According to r2SCAN, monoclinic Al$_7$Nb$_2$Ni$_2$Ta in Cm (uniaxial strain ∥ [010]: -1.5%) has a longest Al–neighbour distance in the first coordination sphere of 3.018 Å and a mean lateral strain ε$_{lat}$ of 0.333 %. At the HSE06+D3 level, orthorhombic AlInSe$_3$ in Cmc2$_1$ ((010) in-plane biaxial strain of +1.5%) shows a longest Al–neighbour distance in the first coordination sphere of 2.434 Å and an ε$_⊥$ (normal to the (010) plane) of -1.129 %. At the r2SCAN level, monoclinic Al$_8$IrRh$_5$ in P2/m ((001) in-plane biaxial strain of +0.75%) shows a longest Al–neighbour distance in the first coordination sphere of 3.112 Å and an ε$_⊥$ (normal to the (001) plane) of -0.616 %. At the PBEsol level, orthorhombic Al$_2$GeMn in Cmcm ((010) in-plane biaxial strain of +3%) shows a longest Al–neighbour distance in the first coordination sphere of 2.819 Å and an ε$_⊥$ (normal to the (010) plane) of -5.706 %. At the r2SCAN level, Ti2Co3NiAl10 in Amm2 (+1.6% uniaxial strain along [010]) shows a longest Al–neighbour distance in the first coordination sphere of 2.972 Å and a mean lateral strain ε$_{lat}$ of -0.338 %. According to HSE06, monoclinic Al$_2$SSe$_2$ in Cc (uniaxial strain ∥ [001]: +0.5%) has a longest Al–neighbour distance in the first coordination sphere of 2.440 Å and a mean lateral strain ε$_{lat}$ of -0.108 %. According to HSE06, AlO in Imm2 (-2% biaxial strain in the (010) plane) has a longest Al–neighbour distance in the first coordination sphere of 1.795 Å and an ε$_⊥$ (normal to the (010) plane) of 1.617 %. At the r2SCAN level, orthorhombic AlPt$_2$ in Pnma ((100) in-plane biaxial strain of +1%) shows a longest Al–neighbour distance in the first coordination sphere of 2.932 Å and an ε$_⊥$ (normal to the (100) plane) of -0.970 %. At the r2SCAN level, orthorhombic AlMg$_2$Si$_2$ in Immm (uniaxial strain ∥ [010]: -1.6%) shows a longest Al–neighbour distance in the first coordination sphere of 2.535 Å and a mean lateral strain ε$_{lat}$ of 0.233 %. According to HSE06, kyanite (Al$_2$O$_5$Si) (uniaxial strain ∥ [010]: +1.5%) has a longest Al–neighbour distance in the first coordination sphere of 2.010 Å and a mean lateral strain ε$_{lat}$ of -0.289 %. At the r2SCAN level, orthorhombic Al$_2$As$_3$B$_3$Sb$_2$ in Imm2 (uniaxial strain ∥ [010]: +3%) shows a longest Al–neighbour distance in the first coordination sphere of 2.586 Å and a mean lateral strain ε$_{lat}$ of -0.767 %. At the r2SCAN level, AlGa3P2As2 in Cm (at 2 GPa) shows a longest Al–neighbour distance in the first coordination sphere of 2.433 Å and a change in cell volume of -2.313 %. At the r2SCAN level, Ba3Al2In4 in C2/m (at 6 GPa) shows a longest Al–neighbour distance in the first coordination sphere of 3.007 Å and a change in cell volume of -12.32 %. According to PBEsol, orthorhombic Al$_5$As$_6$Ga in Pmm2 (at 1 GPa) has a longest Al–neighbour distance in the first coordination sphere of 2.450 Å and a change in cell volume of -1.339 %. According to r2SCAN, Al6N3P2As in Pmm2 (at 8 GPa) has a longest Al–neighbour distance in the first coordination sphere of 2.338 Å and a change in cell volume of -5.463 %. According to HSE06, orthorhombic ordered Al$_{0.8}$In$_{0.2}$P$_{0.4}$Sb$_{0.6}$ in Imm2 (uniaxial strain ∥ [001]: +0.75%) has a longest Al–neighbour distance in the first coordination sphere of 2.676 Å and a mean lateral strain ε$_{lat}$ of -0.239 %. At the r2SCAN level, Cr6Al2GaB6 in C2/m (+2% biaxial strain in the (100) plane) shows a longest Al–neighbour distance in the first coordination sphere of 2.297 Å and an ε$_⊥$ (normal to the (100) plane) of -0.818 %. At the r2SCAN level, RuNiCu5Al in Pmm2 (at 4 GPa) shows a longest Al–neighbour distance in the first coordination sphere of 2.598 Å and a change in cell volume of -2.093 %. At the r2SCAN level, Ti6W5Al in Immm (-1.5% uniaxial strain along [100]) shows a longest Al–neighbour distance in the first coordination sphere of 3.182 Å and a mean lateral strain ε$_{lat}$ of 0.522 %. At the r2SCAN level, orthorhombic AlCuHg$_2$Te$_4$ in Pmn2$_1$ (uniaxial strain ∥ [100]: -2%) shows a longest Al–neighbour distance in the first coordination sphere of 2.638 Å and a mean lateral strain ε$_{lat}$ of 0.592 %. At the r2SCAN level, orthorhombic ordered Sc$_2$In$_{0.5}$Al$_{0.25}$Ga$_{0.25}$ in Imm2 ((100) in-plane biaxial strain of +3%) shows a longest Al–neighbour distance in the first coordination sphere of 3.331 Å and an ε$_⊥$ (normal to the (100) plane) of -2.264 %. According to HSE06, orthorhombic ordered Ga$_{0.8}$Al$_{0.2}$As$_{0.6}$Sb$_{0.4}$ in Imm2 has a longest Al–neighbour distance in the first coordination sphere of 2.485 Å. According to HSE06, CaIrO3-type Al$_2$O$_3$ in Cmcm has a longest Al–neighbour distance in the first coordination sphere of 2.036 Å. According to HSE06, monoclinic Al$_2$As$_3$Na$_2$ in P2$_1$/c ((010) in-plane biaxial strain of +2.4%) has a longest Al–neighbour distance in the first coordination sphere of 2.580 Å and an ε$_⊥$ (normal to the (010) plane) of -0.980 %.